According to ωB97M-V/SMD//B3LYP-D4 with no outer waters, aqueous [Ce(C3H2O4)2(OH)(H2O)2]²⁻ (distorted pentagonal bipyramidal, doublet, ligand bound by 4 carboxyl O; ligand, in any protonation state: malonate) has a Ce partial atomic charge (IAO) of 1.29 e, a mean intrinsic atomic orbital charge per malonate ligand of -1.50 e, an average H2O ligand charge (IAO) of 0.11 e, a partial charge on the hydroxide ligand from intrinsic atomic orbital analysis of -0.51 e, a highest IAO charge on any H atom of 0.424 e and a spin population on Ce of 1.01.